Calculations on the YTiIr₂Al (100) surface (space group I4̄m2, #119) (8.0 Å thick film) with r2SCAN meta-GGA yield a work function of 3.79 eV.

Calculations on the (10-10) surface of Mg3Ag2Ga4Al2 (space group P-3m1) (7.6 Å film) with HSE06 hybrid DFT yield a work function of 4.24 eV.

Calculations on the (10-10) surface of NiWP2 (space group P63/mmc) (8.6 Å film) with HSEsol yield a work function of 5.16 eV.

Calculations on a (100) surface slab of Sc₃SiSe (slab thickness of about 15 Å, surface indexed in the ordered cell) with r2SCAN meta-GGA yield a work function of 3.01 eV.

With r2SCAN meta-GGA, we obtain for the Hf₂MnIr (110) surface (space group P4/mmm, #123) (11.2 Å thick film) a work function of 4.22 eV.

Calculations on the aluminum (001) surface (space group P4₁32, #213) (6.9 Å thick film) with r2SCAN+D4 yield a work function of 4.19 eV. As measured, Al (fcc, Fm-3m) has a work function of 4.41 eV ((001) face).

Calculations on the (110) surface of TiV3 (space group Cmcm) (9.9 Å film) with MS1 yield a work function of 3.42 eV.

Calculations on As substituting for S in a sheet of TaS2 (7.14% As) with r2SCAN meta-GGA (remark: doubtful: the cells may differ in a second way, such as a distortion that only some of them made, so their differences needn't come from the stated change) yield a work function of 5.96 eV.

With r2SCAN+SOC, we obtain for the Au₃In₄Bi₃ (112̄0) surface (space group P3m1, #156) (6.7 Å thick film) a work function of 4.15 eV.

With r2SCAN+SOC, we obtain for the Ta₆RhPt₅ (001) surface (space group Immm, #71) (5.9 Å thick film) a work function of 4.61 eV.

Calculations on the TaPt₂Ni (100) surface (space group Pmmn, #59) (8.8 Å thick film) with DFT (PBEsol) yield a work function of 5.09 eV.

Calculations on the Zr₂TiAl₃ (101̄0) surface (space group P6₃/mmc, #194) (4.7 Å thick film) with DFT (PBEsol) yield a work function of 3.92 eV.

With BEEF-vdW, we obtain for the BaPdSn₃ (100) surface (space group I4mm, #107) (7.3 Å thick film) a work function of 3.84 eV.

Calculations on the BaFeRhAs₂ (100) surface (space group I4̄m2, #119) (6.0 Å thick film) with r2SCAN meta-GGA yield a work function of 3.45 eV.

With BLYP, we obtain for the ScHfCu (110) surface (space group I4mm, #107) (11.1 Å thick film) a work function of 2.49 eV.

Calculations on the Mn₅Rh (101̄0) surface (space group P6̄2m, #189) (11.3 Å thick film) with DFT (PBEsol) (remark: doubtful: the cells may be in different spin or electronic states, so their differences needn't come from the stated change) yield a work function of 4.39 eV.

Calculations on the ScAl₂ (101̄0) surface (space group P6₃/mmc, #194) (13.8 Å thick film) with r2SCAN+rVV10 yield a work function of 3.73 eV.

Calculations on the Ca₇Pd₂Au₂ (010) surface (space group Imm2, #44) (22.9 Å thick film) with HSE06 hybrid DFT yield a work function of 3.04 eV.

With DFT (PBEsol), we obtain for the FeCo₈ (100) surface (space group I4/mmm, #139) (7.4 Å thick film) a work function of 4.46 eV.

Calculations on the Hf₃ZnGa₃ (001) surface (space group C2/m, #12) (12.3 Å thick film) with r2SCAN meta-GGA yield a work function of 4.23 eV.

Calculations on the Y₂Pd₆B (0001) surface (space group R3̄m, #166) (9.3 Å thick film) with DFT (PBEsol) yield a work function of 4.42 eV.

Calculations on the (010) surface of Ti2AgAl3 (space group Cmmm) (18.6 Å film) with HSE06 hybrid DFT yield a work function of 4.23 eV.

Calculations on a 2D slab of CuZnBi (space group Cmcm, #63) (2 ML) with r2SCAN meta-GGA (remark: doubtful) yield a work function of 3.98 eV.

With HSE06 hybrid DFT, we obtain for the ZrAgAl (112̄0) surface (space group P6̄m2, #187) (9.0 Å thick film) a work function of 4.35 eV.